At the HSE06 level, Y-site Zr in double perovskite Ba2YSbO6 shows a transition level (+1/-1) above E_v of 4.47 eV and a transition level (+1/-1) below E_c of 1.25 eV.
At the r2SCAN with HSE06 band edges level, Bi-site La in Bi2P4O13 in C2/c (remark: further charges may be stable) shows a donor level (+1/0) above E_v of 1.08 eV and a donor level (+1/0) below E_c of 5.25 eV.